Relaxed structures from a DFT study of OH adsorbed on GaN(0001), with three Cl for every four top Ga atoms

They can include metastable forms and reference structures, such as a clean host or a free molecule. Learned potentials proposed many of the starting structures, and made any amorphous part.

A slab (Cl9Ga48H10N48O, net moment 1 μB), relaxed in r2SCAN+rVV10 with the first 57 atoms held:
116
Lattice="11.0056 0 0 -5.5028 9.5311 0 0 0 29" pbc="T T F"
H 1.829 0.009 5
H -0.906 1.589 5
H 1.829 3.167 5
H 7.332 3.187 5
H 4.597 4.766 5
H 7.332 6.345 5
H 1.829 6.364 5
H -0.906 7.943 5
H 1.829 9.522 5
N 7.339 0.003 6.02
N 4.586 1.589 5.954
N 10.085 1.589 6.02
N 1.836 3.18 6.02
N 7.339 3.174 6.02
N -0.917 4.766 5.954
N 4.582 4.766 6.02
N -3.667 6.357 6.02
N 1.836 6.351 6.02
N -0.921 7.943 6.02
N 4.586 7.943 5.954
N -3.667 9.528 6.02
Ga 3.708 0.068 6.603
Ga 0.917 1.589 6.639
Ga 6.341 1.589 6.603
Ga 3.708 3.109 6.603
Ga -1.795 3.245 6.603
Ga 0.838 4.766 6.603
Ga 6.42 4.766 6.639
Ga -1.795 6.286 6.603
Ga 3.708 6.422 6.603
Ga 0.917 7.943 6.639
Ga 6.341 7.943 6.603
Ga 3.708 9.463 6.603
N 3.668 0 8.56
N 9.171 0 8.56
N 0.917 1.589 8.56
N 6.42 1.589 8.56
N -1.834 3.177 8.56
N 3.668 3.177 8.56
N 0.917 4.766 8.56
N 6.42 4.766 8.56
N -1.834 6.354 8.56
N 3.668 6.354 8.56
N -4.586 7.943 8.56
N 0.917 7.943 8.56
Ga 1.834 0 9.198
Ga 7.337 0 9.198
Ga -0.917 1.589 9.198
Ga 4.586 1.589 9.198
Ga 1.834 3.177 9.198
Ga 7.337 3.177 9.198
Ga -0.917 4.766 9.198
Ga 4.586 4.766 9.198
Ga -3.668 6.354 9.198
Ga 1.834 6.354 9.198
Ga -0.917 7.943 9.198
Ga 4.586 7.943 9.198
N 1.84 0.018 11.139
N 7.332 0.003 11.136
N 4.593 1.584 11.149
N 7.365 3.199 11.142
N 4.577 4.737 11.149
N -0.904 4.762 11.14
N 1.849 6.367 11.134
N 7.305 6.355 11.125
N -0.92 7.931 11.122
N 4.58 7.946 11.146
N 10.081 1.579 11.159
N 1.828 3.178 11.155
Ga -1.861 6.343 11.727
Ga 0.907 1.593 11.816
Ga 6.442 1.613 11.763
Ga 3.656 3.15 11.824
Ga -1.807 3.184 11.823
Ga 0.932 4.789 11.79
Ga 6.408 4.761 11.797
Ga 3.686 6.342 11.794
Ga 0.912 7.944 11.765
Ga -4.588 7.965 11.776
Ga -1.825 9.516 11.777
Ga 3.652 9.521 11.815
N -1.905 6.333 13.638
N 6.475 1.647 13.69
N 0.957 4.833 13.735
N 6.4 4.763 13.736
N 3.711 6.323 13.732
N 0.891 7.943 13.696
N -4.584 7.989 13.709
N -1.801 9.476 13.727
N 0.897 1.589 13.758
N 3.649 3.092 13.804
N -1.763 3.209 13.801
N 3.615 9.503 13.784
Ga 7.292 6.372 14.319
Ga -0.923 7.853 14.334
Ga 1.861 0.021 14.383
Ga 7.26 0 14.377
Ga 4.651 1.512 14.356
Ga 1.794 3.186 14.439
Ga 7.378 3.223 14.409
Ga 4.578 4.716 14.432
Ga -0.872 4.848 14.371
Ga 1.888 6.412 14.386
Ga 4.596 7.923 14.391
Ga 10.082 1.563 14.455
Cl 5.68 0.434 16.211
Cl -0.74 6.377 16.233
O 4.95 7.639 16.223
Cl 2.268 7.314 16.387
Cl 2.268 0.297 16.503
Cl 7.613 3.379 16.547
Cl 1.106 3.531 16.477
Cl 7.115 6.57 16.517
Cl 9.853 1.069 16.578
Cl 4.404 4.417 16.556
H 5.154 8.486 16.67

A slab (Cl9Ga48H10N48O, net moment 1 μB), relaxed in r2SCAN+rVV10 with the first 57 atoms held:
116
Lattice="11.0056 0 0 -5.5028 9.5311 0 0 0 29" pbc="T T F"
H 1.829 0.009 5
H -0.906 1.589 5
H 1.829 3.167 5
H 7.332 3.187 5
H 4.597 4.766 5
H 7.332 6.345 5
H 1.829 6.364 5
H -0.906 7.943 5
H 1.829 9.522 5
N 7.339 0.003 6.02
N 4.586 1.589 5.954
N 10.085 1.589 6.02
N 1.836 3.18 6.02
N 7.339 3.174 6.02
N -0.917 4.766 5.954
N 4.582 4.766 6.02
N -3.667 6.357 6.02
N 1.836 6.351 6.02
N -0.921 7.943 6.02
N 4.586 7.943 5.954
N -3.667 9.528 6.02
Ga 3.708 0.068 6.603
Ga 0.917 1.589 6.639
Ga 6.341 1.589 6.603
Ga 3.708 3.109 6.603
Ga -1.795 3.245 6.603
Ga 0.838 4.766 6.603
Ga 6.42 4.766 6.639
Ga -1.795 6.286 6.603
Ga 3.708 6.422 6.603
Ga 0.917 7.943 6.639
Ga 6.341 7.943 6.603
Ga 3.708 9.463 6.603
N 3.668 0 8.56
N 9.171 0 8.56
N 0.917 1.589 8.56
N 6.42 1.589 8.56
N -1.834 3.177 8.56
N 3.668 3.177 8.56
N 0.917 4.766 8.56
N 6.42 4.766 8.56
N -1.834 6.354 8.56
N 3.668 6.354 8.56
N -4.586 7.943 8.56
N 0.917 7.943 8.56
Ga 1.834 0 9.198
Ga 7.337 0 9.198
Ga -0.917 1.589 9.198
Ga 4.586 1.589 9.198
Ga 1.834 3.177 9.198
Ga 7.337 3.177 9.198
Ga -0.917 4.766 9.198
Ga 4.586 4.766 9.198
Ga -3.668 6.354 9.198
Ga 1.834 6.354 9.198
Ga -0.917 7.943 9.198
Ga 4.586 7.943 9.198
N 7.328 0.007 11.127
N -0.902 1.575 11.136
N 4.573 1.572 11.141
N 7.342 3.202 11.116
N 4.588 4.74 11.148
N -0.903 4.765 11.137
N 1.851 6.362 11.135
N -0.919 7.913 11.135
N 1.833 0.01 11.16
N 1.836 3.181 11.159
N 7.315 6.376 11.152
N 4.58 7.956 11.153
Ga 6.42 1.614 11.732
Ga 9.154 0.016 11.806
Ga 0.917 1.599 11.832
Ga 3.668 3.149 11.811
Ga -1.822 3.166 11.756
Ga 0.929 4.785 11.798
Ga 6.424 4.776 11.79
Ga -1.852 6.326 11.792
Ga 3.692 6.348 11.775
Ga 0.918 7.943 11.762
Ga 6.4 7.972 11.832
Ga -1.828 9.496 11.786
N 6.42 1.654 13.645
N 9.173 3.166 13.654
N 6.427 4.781 13.737
N -1.881 6.289 13.735
N 3.732 6.33 13.712
N 0.922 7.948 13.694
N -1.802 9.436 13.733
N 9.103 0.055 13.754
N 0.937 1.629 13.788
N 3.692 3.104 13.8
N 0.965 4.828 13.751
N 6.368 8.011 13.813
Ga 7.259 0.045 14.317
Ga 7.377 3.198 14.321
Ga 4.613 4.731 14.35
Ga 1.861 0.039 14.443
Ga 4.632 1.477 14.359
Ga 1.841 3.218 14.415
Ga -0.882 4.723 14.416
Ga 1.894 6.419 14.362
Ga 7.299 6.384 14.407
Ga -0.89 7.831 14.38
Ga 4.501 8.016 14.436
Ga -0.888 1.674 14.516
O -0.4 3.436 15.764
Cl 5.877 0.428 16.202
Cl 2.849 7.405 16.248
Cl -0.47 6.689 16.309
Cl 10.314 0.428 16.407
Cl 2.587 0.522 16.465
Cl 7.676 3.178 16.496
H -0.831 3.441 16.629
Cl 2.062 3.864 16.593
Cl 4.683 4.433 16.575
Cl 7.046 6.629 16.554

A slab (Cl9Ga48H10N48O, net moment 1 μB), relaxed in r2SCAN+rVV10 with the first 57 atoms held:
116
Lattice="11.0056 0 0 -5.5028 9.5311 0 0 0 29" pbc="T T F"
H 1.829 0.009 5
H -0.906 1.589 5
H 1.829 3.167 5
H 7.332 3.187 5
H 4.597 4.766 5
H 7.332 6.345 5
H 1.829 6.364 5
H -0.906 7.943 5
H 1.829 9.522 5
N 7.339 0.003 6.02
N 4.586 1.589 5.954
N 10.085 1.589 6.02
N 1.836 3.18 6.02
N 7.339 3.174 6.02
N -0.917 4.766 5.954
N 4.582 4.766 6.02
N -3.667 6.357 6.02
N 1.836 6.351 6.02
N -0.921 7.943 6.02
N 4.586 7.943 5.954
N -3.667 9.528 6.02
Ga 3.708 0.068 6.603
Ga 0.917 1.589 6.639
Ga 6.341 1.589 6.603
Ga 3.708 3.109 6.603
Ga -1.795 3.245 6.603
Ga 0.838 4.766 6.603
Ga 6.42 4.766 6.639
Ga -1.795 6.286 6.603
Ga 3.708 6.422 6.603
Ga 0.917 7.943 6.639
Ga 6.341 7.943 6.603
Ga 3.708 9.463 6.603
N 3.668 0 8.56
N 9.171 0 8.56
N 0.917 1.589 8.56
N 6.42 1.589 8.56
N -1.834 3.177 8.56
N 3.668 3.177 8.56
N 0.917 4.766 8.56
N 6.42 4.766 8.56
N -1.834 6.354 8.56
N 3.668 6.354 8.56
N -4.586 7.943 8.56
N 0.917 7.943 8.56
Ga 1.834 0 9.198
Ga 7.337 0 9.198
Ga -0.917 1.589 9.198
Ga 4.586 1.589 9.198
Ga 1.834 3.177 9.198
Ga 7.337 3.177 9.198
Ga -0.917 4.766 9.198
Ga 4.586 4.766 9.198
Ga -3.668 6.354 9.198
Ga 1.834 6.354 9.198
Ga -0.917 7.943 9.198
Ga 4.586 7.943 9.198
N 7.33 0.009 11.121
N -0.904 1.576 11.139
N 4.576 1.578 11.14
N 7.353 3.206 11.124
N 4.59 4.732 11.143
N -0.911 4.769 11.145
N 1.838 6.356 11.134
N 7.319 6.377 11.149
N -0.913 7.923 11.134
N 1.838 0.004 11.156
N 1.831 3.188 11.159
N 4.577 7.938 11.151
Ga 6.424 1.618 11.726
Ga 9.155 0.001 11.777
Ga 0.927 1.596 11.815
Ga -1.814 3.17 11.773
Ga 3.662 3.151 11.824
Ga 0.916 4.784 11.815
Ga 6.421 4.781 11.795
Ga -1.851 6.344 11.795
Ga 3.675 6.324 11.766
Ga 0.923 7.947 11.763
Ga 6.402 7.966 11.825
Ga -1.822 9.505 11.791
N 6.438 1.661 13.638
N 9.11 0.002 13.727
N -1.797 3.154 13.705
N 6.426 4.788 13.734
N -1.879 6.33 13.735
N 3.682 6.278 13.695
N 0.935 7.969 13.691
N -1.796 9.46 13.738
N 0.929 1.606 13.758
N 3.664 3.1 13.803
N 0.917 4.823 13.781
N 6.355 8 13.807
Ga 7.265 0.052 14.332
Ga 7.373 3.21 14.312
Ga 1.862 0.029 14.439
Ga 4.635 1.508 14.37
Ga 10.093 1.559 14.378
Ga 4.602 4.712 14.408
Ga -0.937 4.763 14.398
Ga 1.861 6.422 14.39
Ga 7.301 6.385 14.432
Ga -0.888 7.865 14.383
Ga 4.484 7.923 14.355
Ga 1.818 3.196 14.452
Cl 5.883 0.626 16.23
O -1.346 4.542 16.232
Cl 3.077 7.603 16.217
Cl -0.229 7.038 16.352
Cl 2.494 0.458 16.479
Cl 10.121 1.117 16.508
Cl 7.623 3.287 16.514
Cl 1.526 3.66 16.573
H -0.754 3.884 16.649
Cl 4.637 4.458 16.551
Cl -3.823 6.688 16.559

A slab (Cl9Ga48H10N48O, net moment 1 μB), relaxed in r2SCAN+rVV10 with the first 57 atoms held:
116
Lattice="11.0056 0 0 -5.5028 9.5311 0 0 0 29" pbc="T T F"
H 1.829 0.009 5
H -0.906 1.589 5
H 1.829 3.167 5
H 7.332 3.187 5
H 4.597 4.766 5
H 7.332 6.345 5
H 1.829 6.364 5
H -0.906 7.943 5
H 1.829 9.522 5
N 7.339 0.003 6.02
N 4.586 1.589 5.954
N 10.085 1.589 6.02
N 1.836 3.18 6.02
N 7.339 3.174 6.02
N -0.917 4.766 5.954
N 4.582 4.766 6.02
N -3.667 6.357 6.02
N 1.836 6.351 6.02
N -0.921 7.943 6.02
N 4.586 7.943 5.954
N -3.667 9.528 6.02
Ga 3.708 0.068 6.603
Ga 0.917 1.589 6.639
Ga 6.341 1.589 6.603
Ga 3.708 3.109 6.603
Ga -1.795 3.245 6.603
Ga 0.838 4.766 6.603
Ga 6.42 4.766 6.639
Ga -1.795 6.286 6.603
Ga 3.708 6.422 6.603
Ga 0.917 7.943 6.639
Ga 6.341 7.943 6.603
Ga 3.708 9.463 6.603
N 3.668 0 8.56
N 9.171 0 8.56
N 0.917 1.589 8.56
N 6.42 1.589 8.56
N -1.834 3.177 8.56
N 3.668 3.177 8.56
N 0.917 4.766 8.56
N 6.42 4.766 8.56
N -1.834 6.354 8.56
N 3.668 6.354 8.56
N -4.586 7.943 8.56
N 0.917 7.943 8.56
Ga 1.834 0 9.198
Ga 7.337 0 9.198
Ga -0.917 1.589 9.198
Ga 4.586 1.589 9.198
Ga 1.834 3.177 9.198
Ga 7.337 3.177 9.198
Ga -0.917 4.766 9.198
Ga 4.586 4.766 9.198
Ga -3.668 6.354 9.198
Ga 1.834 6.354 9.198
Ga -0.917 7.943 9.198
Ga 4.586 7.943 9.198
N 7.327 0.005 11.126
N -0.902 1.576 11.136
N 4.572 1.573 11.14
N 7.341 3.2 11.115
N -0.901 4.766 11.136
N 1.853 6.36 11.138
N 7.314 6.374 11.15
N -0.919 7.912 11.133
N 1.833 0.009 11.158
N 1.836 3.181 11.161
N 4.586 4.743 11.15
N 4.58 7.958 11.153
Ga 6.42 1.613 11.73
Ga 9.153 0.017 11.806
Ga 0.917 1.598 11.831
Ga -1.821 3.168 11.754
Ga 3.667 3.151 11.811
Ga 0.929 4.785 11.803
Ga 6.423 4.774 11.789
Ga -1.853 6.325 11.789
Ga 3.694 6.354 11.783
Ga 0.916 7.94 11.761
Ga 6.401 7.971 11.829
Ga -1.828 9.495 11.783
N 6.418 1.651 13.644
N 9.173 3.171 13.65
N 6.426 4.776 13.736
N -1.883 6.284 13.729
N 3.739 6.344 13.725
N 0.918 7.942 13.692
N -1.8 9.435 13.729
N 9.097 0.06 13.753
N 0.939 1.623 13.787
N 3.692 3.106 13.802
N 0.966 4.824 13.76
N 6.374 8.009 13.806
Ga 7.253 0.039 14.313
Ga 7.377 3.193 14.317
Ga 4.612 4.735 14.35
Ga 1.864 0.034 14.439
Ga 4.631 1.475 14.352
Ga 1.841 3.212 14.419
Ga -0.88 4.717 14.428
Ga 1.896 6.417 14.367
Ga 7.298 6.381 14.397
Ga -0.892 7.825 14.376
Ga -0.887 1.674 14.514
Ga 4.513 8.036 14.457
O -0.403 3.362 15.751
Cl 5.863 0.4 16.195
Cl -0.508 6.63 16.301
Cl 2.781 7.366 16.271
Cl 10.352 0.298 16.364
Cl 2.592 0.484 16.468
Cl 7.679 3.135 16.492
Cl 7.025 6.595 16.548
H -0.785 3.375 16.638
Cl 2.083 3.821 16.604
Cl 4.683 4.443 16.58

A slab (Cl9Ga48H10N48O, net moment 1 μB), relaxed in r2SCAN+rVV10 with the first 57 atoms held:
116
Lattice="11.0056 0 0 -5.5028 9.5311 0 0 0 29" pbc="T T F"
H 1.829 0.009 5
H -0.906 1.589 5
H 1.829 3.167 5
H 7.332 3.187 5
H 4.597 4.766 5
H 7.332 6.345 5
H 1.829 6.364 5
H -0.906 7.943 5
H 1.829 9.522 5
N 7.339 0.003 6.02
N 4.586 1.589 5.954
N 10.085 1.589 6.02
N 1.836 3.18 6.02
N 7.339 3.174 6.02
N -0.917 4.766 5.954
N 4.582 4.766 6.02
N -3.667 6.357 6.02
N 1.836 6.351 6.02
N -0.921 7.943 6.02
N 4.586 7.943 5.954
N -3.667 9.528 6.02
Ga 3.708 0.068 6.603
Ga 0.917 1.589 6.639
Ga 6.341 1.589 6.603
Ga 3.708 3.109 6.603
Ga -1.795 3.245 6.603
Ga 0.838 4.766 6.603
Ga 6.42 4.766 6.639
Ga -1.795 6.286 6.603
Ga 3.708 6.422 6.603
Ga 0.917 7.943 6.639
Ga 6.341 7.943 6.603
Ga 3.708 9.463 6.603
N 3.668 0 8.56
N 9.171 0 8.56
N 0.917 1.589 8.56
N 6.42 1.589 8.56
N -1.834 3.177 8.56
N 3.668 3.177 8.56
N 0.917 4.766 8.56
N 6.42 4.766 8.56
N -1.834 6.354 8.56
N 3.668 6.354 8.56
N -4.586 7.943 8.56
N 0.917 7.943 8.56
Ga 1.834 0 9.198
Ga 7.337 0 9.198
Ga -0.917 1.589 9.198
Ga 4.586 1.589 9.198
Ga 1.834 3.177 9.198
Ga 7.337 3.177 9.198
Ga -0.917 4.766 9.198
Ga 4.586 4.766 9.198
Ga -3.668 6.354 9.198
Ga 1.834 6.354 9.198
Ga -0.917 7.943 9.198
Ga 4.586 7.943 9.198
N -0.894 1.589 11.141
N 1.85 3.186 11.125
N 7.305 3.174 11.13
N -0.943 4.758 11.11
N 4.589 4.765 11.141
N -3.672 6.363 11.143
N 1.837 6.364 11.118
N 1.836 0 11.161
N 7.355 0.009 11.155
N 4.57 1.564 11.161
N -0.899 7.937 11.159
N 4.577 7.946 11.156
Ga 9.145 3.167 11.732
Ga 0.899 4.777 11.712
Ga 9.193 0.017 11.812
Ga 0.946 1.613 11.798
Ga 6.403 1.581 11.8
Ga 3.679 3.174 11.796
Ga 6.42 4.777 11.796
Ga -1.834 6.344 11.779
Ga 3.657 6.347 11.793
Ga 0.949 7.942 11.806
Ga 6.408 7.945 11.809
Ga -1.839 9.5 11.839
N 9.106 3.152 13.646
N 0.841 4.79 13.596
N 0.99 1.665 13.744
N 3.692 3.171 13.746
N 6.425 4.785 13.738
N -1.83 6.309 13.724
N 3.645 6.34 13.731
N 1 7.939 13.748
N 9.23 0.06 13.802
N 6.389 1.574 13.752
N 6.39 7.944 13.763
N -1.842 9.442 13.833
Ga -0.928 4.693 14.29
Ga 1.797 0.009 14.442
Ga 7.364 0.022 14.383
Ga 4.557 1.559 14.422
Ga -0.842 1.688 14.358
Ga 7.307 3.175 14.361
Ga 1.852 3.326 14.369
Ga 4.592 4.773 14.38
Ga -3.657 6.366 14.405
Ga -0.846 7.845 14.39
Ga 4.555 7.93 14.383
Ga 1.807 6.246 14.463
O 2.121 4.705 15.712
Cl -0.439 3.232 16.165
Cl -0.028 6.892 16.294
Cl 1.006 0.254 16.47
Cl 7.378 3.22 16.536
H 2.733 4.671 16.463
Cl -3.322 6.646 16.522
Cl 3.878 7.586 16.527
Cl 7.547 0.187 16.583
Cl 4.277 1.489 16.568
Cl 4.886 4.905 16.598

A slab (Cl9Ga48H10N48O, net moment 1 μB), relaxed in r2SCAN+rVV10 with the first 57 atoms held:
116
Lattice="11.0056 0 0 -5.5028 9.5311 0 0 0 29" pbc="T T F"
H 1.829 0.009 5
H -0.906 1.589 5
H 1.829 3.167 5
H 7.332 3.187 5
H 4.597 4.766 5
H 7.332 6.345 5
H 1.829 6.364 5
H -0.906 7.943 5
H 1.829 9.522 5
N 7.339 0.003 6.02
N 4.586 1.589 5.954
N 10.085 1.589 6.02
N 1.836 3.18 6.02
N 7.339 3.174 6.02
N -0.917 4.766 5.954
N 4.582 4.766 6.02
N -3.667 6.357 6.02
N 1.836 6.351 6.02
N -0.921 7.943 6.02
N 4.586 7.943 5.954
N -3.667 9.528 6.02
Ga 3.708 0.068 6.603
Ga 0.917 1.589 6.639
Ga 6.341 1.589 6.603
Ga 3.708 3.109 6.603
Ga -1.795 3.245 6.603
Ga 0.838 4.766 6.603
Ga 6.42 4.766 6.639
Ga -1.795 6.286 6.603
Ga 3.708 6.422 6.603
Ga 0.917 7.943 6.639
Ga 6.341 7.943 6.603
Ga 3.708 9.463 6.603
N 3.668 0 8.56
N 9.171 0 8.56
N 0.917 1.589 8.56
N 6.42 1.589 8.56
N -1.834 3.177 8.56
N 3.668 3.177 8.56
N 0.917 4.766 8.56
N 6.42 4.766 8.56
N -1.834 6.354 8.56
N 3.668 6.354 8.56
N -4.586 7.943 8.56
N 0.917 7.943 8.56
Ga 1.834 0 9.198
Ga 7.337 0 9.198
Ga -0.917 1.589 9.198
Ga 4.586 1.589 9.198
Ga 1.834 3.177 9.198
Ga 7.337 3.177 9.198
Ga -0.917 4.766 9.198
Ga 4.586 4.766 9.198
Ga -3.668 6.354 9.198
Ga 1.834 6.354 9.198
Ga -0.917 7.943 9.198
Ga 4.586 7.943 9.198
N 4.602 1.621 11.121
N 1.818 3.172 11.145
N 4.585 4.77 11.149
N 7.315 6.336 11.13
N -0.918 7.925 11.124
N 4.58 7.956 11.137
N -3.66 9.525 11.117
N 1.8 9.52 11.147
N -0.908 1.585 11.153
N 7.368 3.18 11.16
N -0.908 4.766 11.155
N 1.84 6.368 11.161
Ga 3.694 0.014 11.714
Ga 9.14 0.006 11.762
Ga 0.935 1.562 11.797
Ga 6.425 1.602 11.797
Ga -1.798 3.178 11.832
Ga 3.651 3.182 11.785
Ga 6.417 4.747 11.81
Ga 0.927 4.777 11.808
Ga -1.859 6.35 11.775
Ga 3.681 6.368 11.797
Ga -4.583 7.941 11.759
Ga 0.883 7.934 11.834
N 3.74 0.048 13.592
N 9.094 0.016 13.697
N 0.977 1.505 13.747
N 6.43 1.62 13.746
N 3.628 3.192 13.725
N -1.911 6.335 13.696
N 6.42 7.937 13.689
N -1.735 3.165 13.826
N 6.405 4.716 13.764
N 0.955 4.795 13.764
N 3.707 6.4 13.762
N 0.829 7.926 13.814
Ga 4.579 1.608 14.338
Ga 4.612 8.03 14.331
Ga 7.27 0.005 14.386
Ga -0.847 1.506 14.381
Ga 1.808 3.154 14.404
Ga 7.388 3.165 14.436
Ga -0.885 4.833 14.419
Ga 4.565 4.757 14.377
Ga 7.28 6.334 14.385
Ga 1.852 6.391 14.413
Ga -1.073 7.939 14.425
Ga -3.541 9.436 14.354
O -2.44 8.556 15.713
Cl 5.112 9.46 16.203
Cl -0.697 5.906 16.375
H -2.8 8.007 16.43
Cl 4.376 1.584 16.506
Cl 1.04 3 16.455
Cl 4.135 4.543 16.548
Cl 6.771 6.396 16.527
Cl 7.741 3.131 16.569
Cl 2.522 6.765 16.552
Cl 1.6 9.438 16.574
